non-crystalline In–Ga–Zn oxide with [In]:[Ga]:[Zn] = 2:1:1, Zn atom (bonded to 5 O; 3.51 Å from the defect) at an O vacancy holding one H (charge -1; as H on metal; the missing O was bonded to 3 In and 1 Zn; nearest metals Zn at 1.9 Å, In at 2.2 Å, In at 2.2 Å, In at 2.8 Å and Zn at 3.5 Å); DFT (r2SCAN) (remark: such values missed their lab check; a learned potential made the glass; it may ionize in a larger cell; metals trap two of the electrons, and in HSE06 such forms are almost never as stable as charge +1); ⁶⁷Zn quadrupole coupling C_Q (eQV_zz/h): -12.2 MHz; η<sub>Q</sub>: 0.45
non-crystalline In–Ga–Zn oxide with [In]:[Ga]:[Zn] = 1:1:2, Zn atom (bonded to 4 O; 3.07 Å from the defect) at interstitial H (charge -1; as H on metal; nearest metals Zn at 1.7 Å, Zn at 1.8 Å, Ga at 2.2 Å, Zn at 2.9 Å and Zn at 3.1 Å); DFT (r2SCAN) (remark: such values missed their lab check; a learned potential made the glass; usually not the lowest form at this charge; includes a lasting rearrangement of the glass); ⁶⁷Zn quadrupole coupling C_Q (eQV_zz/h): 23.7 MHz; η<sub>Q</sub>: 0.59
amorphous InGaZnO<sub>4</sub> with a low mass density of 5.24 g cm⁻³, Zn atom (bonded to 4 O; 3.82 Å from the defect) at interstitial H (charge +1; as a hydroxyl; nearest metals Zn at 2.6 Å, Zn at 2.6 Å, In at 2.8 Å, In at 2.9 Å and Ga at 3.2 Å); LAK on r2SCAN geometries (remark: such values missed their lab check; a learned potential made the glass); ⁶⁷Zn quadrupole coupling C_Q (eQV_zz/h): -25.6 MHz
amorphous Ga-Zn oxide (Ga:Zn = 2:1), Zn atom (bonded to 4 O; 3.63 Å from the defect) at an O vacancy (charge 0; the missing O was bonded to 3 Ga; nearest metals Ga at 1.6 Å, Ga at 1.7 Å, Ga at 2.4 Å, Ga at 2.8 Å and Zn at 3.1 Å); HSE06 on r2SCAN geometries (remark: such values missed their lab check; a learned potential made the glass; includes a lasting rearrangement of the glass); ⁶⁷Zn quadrupole coupling C_Q (eQV_zz/h): 25.4 MHz
a-Ga-Zn-O (cation ratio Ga:Zn = 1:2), Zn atom (bonded to 4 O; 2.91 Å from the defect) at an O vacancy holding one H (charge -1; as H on metal; the missing O was bonded to 2 Ga and 2 Zn; nearest metals Ga at 1.8 Å, Zn at 2.6 Å, Zn at 2.8 Å, Zn at 3.3 Å and Zn at 3.4 Å); HSE06 on r2SCAN geometries (remark: such values missed their lab check; a learned potential made the glass; metals trap two of the electrons, and in HSE06 such forms are almost never as stable as charge +1; includes a lasting rearrangement of the glass); ⁶⁷Zn quadrupole coupling C_Q (eQV_zz/h): 22.6 MHz
non-crystalline In–Ga–Zn oxide with [In]:[Ga]:[Zn] = 4:2:3, Zn atom (bonded to 4 O; 3.16 Å from the defect) at interstitial H (charge +1; as a hydroxyl; nearest metals Zn at 2.3 Å, Zn at 2.6 Å, Zn at 2.7 Å, In at 2.8 Å and In at 2.8 Å); HSE06 on r2SCAN geometries (remark: such values missed their lab check; a learned potential made the glass); ⁶⁷Zn quadrupole coupling C_Q (eQV_zz/h): 22.0 MHz
non-crystalline In–Ga–Zn oxide with [In]:[Ga]:[Zn] = 2:1:3, Zn atom (bonded to 5 O; 3.33 Å from the defect) at an O vacancy holding one H (charge -1; as H on metal; the missing O was bonded to 1 In, 1 Ga and 2 Zn; nearest metals In at 1.9 Å, Ga at 1.9 Å, Zn at 2.4 Å, Zn at 2.4 Å and Zn at 3.4 Å); DFT (r2SCAN) (remark: such values missed their lab check; a learned potential made the glass; it may ionize in a larger cell; metals trap two of the electrons, and in HSE06 such forms are almost never as stable as charge +1); ⁶⁷Zn quadrupole coupling C_Q (eQV_zz/h): 35.6 MHz; η<sub>Q</sub>: 0.41
non-crystalline In–Ga–Zn oxide with [In]:[Ga]:[Zn] = 5:1:6, Zn atom (bonded to 4 O; 2.80 Å from the defect) at interstitial H (charge -1; as a hydroxyl; nearest metals Zn at 2.3 Å, Zn at 2.4 Å, Zn at 2.8 Å, Zn at 2.8 Å and In at 2.8 Å); LAK on r2SCAN geometries (remark: such values missed their lab check; a learned potential made the glass; it may ionize in a larger cell; metals trap two of the electrons, and in HSE06 such forms are almost never as stable as charge +1; includes a lasting rearrangement of the glass); ⁶⁷Zn quadrupole coupling C_Q (eQV_zz/h): 22.7 MHz
non-crystalline In–Ga–Zn oxide with [In]:[Ga]:[Zn] = 1:3:2, Zn atom (bonded to 3 O; to 5 O without the defect; 2.42 Å from the defect) at interstitial H (charge -1; as H on metal; nearest metals Ga at 1.6 Å, Ga at 2.4 Å, Zn at 2.4 Å, Ga at 2.8 Å and Zn at 2.9 Å); DFT (r2SCAN) (remark: such values missed their lab check; a learned potential made the glass; usually not the lowest form at this charge; includes a lasting rearrangement of the glass; the sign means little, as η is near 1); ⁶⁷Zn quadrupole coupling C_Q (eQV_zz/h): 44.2 MHz; η<sub>Q</sub>: 0.92
non-crystalline In–Ga–Zn oxide with [In]:[Ga]:[Zn] = 1:1:4, Zn atom (bonded to 4 O; 2.93 Å from the defect) at an O vacancy holding one H (charge +1; as H on metal; the missing O was bonded to 4 Zn; nearest metals Zn at 1.9 Å, Zn at 2.1 Å, Zn at 2.4 Å, Zn at 2.8 Å and Zn at 2.9 Å); HSE06 on r2SCAN geometries (remark: such values missed their lab check; a learned potential made the glass); ⁶⁷Zn quadrupole coupling C_Q (eQV_zz/h): 27.4 MHz
non-crystalline In–Ga–Zn oxide with [In]:[Ga]:[Zn] = 1:3:6, Zn atom (neighbours O at 1.90, 1.93, 2.10 and 2.19 Å; nearest metal Zn at 2.66 Å; 3.9 Å from the defect) at interstitial H (charge +1; as a hydroxyl; nearest metals Zn at 2.5 Å, In at 2.5 Å, Zn at 2.8 Å, In at 2.8 Å and Zn at 2.8 Å); DFT (r2SCAN) (remark: such values missed their lab check; a learned potential made the glass); ⁶⁷Zn quadrupole coupling C_Q (eQV_zz/h): -32.6 MHz; η<sub>Q</sub>: 0.44
amorphous In-Ga-Zn oxide (In:Ga:Zn = 2:2:1), Zn atom (bonded to 4 O; 3.82 Å from the defect) at interstitial H (charge -1; as a hydroxyl; nearest metals Zn at 2.2 Å, In at 2.5 Å, In at 2.6 Å, Ga at 2.7 Å and Zn at 2.7 Å); HSE06 on r2SCAN geometries (remark: such values missed their lab check; a learned potential made the glass; metals trap two of the electrons, and in HSE06 such forms are almost never as stable as charge +1; includes a lasting rearrangement of the glass); ⁶⁷Zn quadrupole coupling C_Q (eQV_zz/h): -21.6 MHz
amorphous In-Zn oxide (In:Zn = 1:1), Zn atom (bonded to 5 O; 2.68 Å from the defect) at interstitial H (charge -1; as a hydroxyl; nearest metals Zn at 2.5 Å, Zn at 2.6 Å, Zn at 2.7 Å, In at 2.8 Å and Zn at 3.0 Å); HSE06 on r2SCAN geometries (remark: such values missed their lab check; a learned potential made the glass; it may ionize in a larger cell; metals trap two of the electrons, and in HSE06 such forms are almost never as stable as charge +1; includes a lasting rearrangement of the glass); ⁶⁷Zn quadrupole coupling C_Q (eQV_zz/h): 24.0 MHz
amorphous In-Ga-Zn oxide (In:Ga:Zn = 3:1:2), Zn atom (bonded to 5 O at 1.95 to 2.12 Å), defect-free, quenched sample 4; HSE06 on r2SCAN geometries (remark: such values missed their lab check; a learned potential made the glass); ⁶⁷Zn quadrupole coupling C_Q (eQV_zz/h): -19.7 MHz
non-crystalline In–Ga–Zn oxide with [In]:[Ga]:[Zn] = 5:1:3, Zn atom (bonded to 4 O; to 5 O without the defect; 3.55 Å from the defect) at interstitial H (charge -1; as H on metal; nearest metals Zn at 1.7 Å, In at 1.9 Å, In at 2.9 Å, Zn at 3.1 Å and In at 3.5 Å); LAK on r2SCAN geometries (remark: such values missed their lab check; a learned potential made the glass; usually not the lowest form at this charge; includes a lasting rearrangement of the glass); ⁶⁷Zn quadrupole coupling C_Q (eQV_zz/h): 34.6 MHz
amorphous In-Zn oxide (In:Zn = 1:3), Zn atom (bonded to 4 O at 1.98 to 2.05 Å), defect-free, quenched sample 2; DFT (r2SCAN) (remark: such values missed their lab check; a learned potential made the glass); ⁶⁷Zn quadrupole coupling C_Q (eQV_zz/h): -13.8 MHz; η<sub>Q</sub>: 0.26